When the reaction of H3O⁺(aq) with the SiO2 model cluster Si(OH)2F-OSiH3 that hydrolyzes the Si–O bond (2 further explicit waters, etchant at 1 mol/L, associative path) is calculated with DLPNO-CCSD(T)/CBS//B3LYP-D4 plus ωB97M-V/SMD solvation (remark: this method missed its lab check; probably too high, as the hydronium must stay beside the bond), the Gibbs energy of the reactant complex relative to the separated reactants (25 °C) is 26.8 kJ/mol, the Gibbs energy of the first transition state relative to the separated reactants (Si-O forms and H transfer, 25 °C) is 83.1 kJ/mol, the Gibbs energy of the first intermediate relative to the separated reactants (adduct, 25 °C) is 81.9 kJ/mol, the Gibbs energy of the second intermediate relative to the separated reactants (adduct, 25 °C) is 81.7 kJ/mol, the Gibbs energy of the third transition state relative to the separated reactants (Si-O breaks, 25 °C) is 81.0 kJ/mol and the Gibbs energy of the product complex relative to the separated reactants (25 °C) is 49.8 kJ/mol. When the etch reaction InF3(s) + 2 HNMe2(g) → InF(NMe2)2(g) + 2 HF(g) of solid InF3 in R-3c is calculated with RPBE//r²SCAN+rVV10 (remark: only r2SCAN+rVV10 has a lab check's verdict), the overall reaction energy per atom removed is 3.08 eV. When a free-standing (110) slab of tetragonal (P42/nmc) ZrO2 with 12 cation layers (indexed on a 3.6 × 3.6 × 5.2 Å cell, bare) is calculated with one-shot HSE06 on r²SCAN+rVV10 orbitals and geometries (remark: not checked against measurements; it may have no barrier to the lower form; only metastable; the k-mesh can miss a band edge), the ionisation energy (mean of both faces) is 8.23 eV, the electron affinity (mean of both faces) is 3.12 eV and the calculated band gap (counting any surface states) is 5.1 eV. We ran r²SCAN+rVV10 on an As atom (bonded to 3 H, and to Rh of the surface) of intact adsorbed AsH3 on pristine Rh(111) (coverage 1.01 per nm²) (remark: at best metastable, as a reacted form is lower) and found that its bond length As-H is 1.51 Å, its bond length As-Rh (to the surface) is 2.34 Å and its height above the adsorbate-free surface's top heavy atom is 2.4 Å. We ran r²SCAN on HSE06 geometries on a pair made of a carbon dopant on an oxygen site and an interstitial hydrogen atom (C(O)–H(i)) in α-aluminum(III) oxide (charge 0, spin 1/2, about C1 symmetry) and found that its net spin on all the Al atoms is 0.09 electrons, its net spin on all the C atoms is 0.66 electrons, its net spin on all the H atoms is 0.06 electrons and its net spin on all the O atoms is 0.20 electrons. When a Ga atom (bonded to 4 N at 1.94 to 1.98 Å; 1.6 Å into the GaN from the interface) in a stack of SiO2 on GaN(1-100) is calculated with HSE06 ΔSCF (remark: atoms' shifts narrowly missed their lab check; one small model of the interface), the core-level Ga 2p binding-energy shift (relative to the mean line inside the GaN) is 0.43 eV. When a single Mo adatom on W(110) with Ga in a quarter of its top layer is calculated with transition-state theory on PBEsol with r²SCAN+rVV10's prefactor (remark: not checked against measurements; the added element's arrangement is assumed), the rate per path of hopping in the easiest direction (25 °C) is 5.8e-13 s⁻¹, the rate per path of hopping in the easiest direction (100 °C) is 5e-08 s⁻¹, the rate per path of hopping in the easiest direction (250 °C) is 0.021 s⁻¹ and the rate per path of hopping in the easiest direction (400 °C) is 28 s⁻¹. When a Ga atom (neighbours O at 1.81, 1.84 and 1.89 Å; H at 1.63 Å; nearest metal Ga at 2.99 Å; 1.63 Å from the defect) at an O vacancy holding one H (charge +1; as H on metal; the missing O was bonded to 1 In, 1 Ga and 1 Zn; nearest metals Ga at 1.7 Å, Zn at 2.0 Å, In at 2.3 Å, Ga at 2.8 Å and Ga at 3.3 Å) in a-InGaZnO4 (low density, 5.53 g/cc) is calculated with LAK on r²SCAN geometries (remark: such values missed their lab check; a learned potential made the glass; includes a lasting rearrangement of the glass), the quadrupole coupling C_Q of ⁷¹Ga is 16.0 MHz and the field-gradient asymmetry η is 0.48.